Co2Zn2O2TeSe in P3m1, 1 + 1 superlattice | DFT (PBEsol) | calculated band gap: 0.00 eV
Bi2Se2Te, sheet | DFT-LDA | VBM depth below vacuum: 6.12 eV
tetragonal KLaTiRuO$_{6}$ in P4/mmm, 2 + 2 superlattice | MACE-MPA-0 (machine-learned potential) | heat of formation: -2.52 eV atom⁻¹
MnBi$_{2}$Te$_{4}$, atomically thin sheet | vdW-DF-cx | highest spin moment of any atom: 4.288 μ_B
WSSe, atomically thin sheet, two layers, turned 180°, S over Se | PBE+D3(BJ) (remark: doubtful) | VBM depth below vacuum: 4.37 eV
orthorhombic Li$_{2}$Mg$_{2}$BiAs in Pmm2, 3 + 3 superlattice | DFT-LDA | density of states N(E) averaged over approximately E$_{F}$ ± 0.4 eV: 0.140 states/eV per atom
hexagonal MoSiC$_{2}$ in P6$_{3}$mc | MACE-MPA-0 (machine-learned potential) | mean atomic volume: 11.6 Å³ per atom
VS2, sheet | rSCAN | highest spin moment of any atom: 0.972 μ_B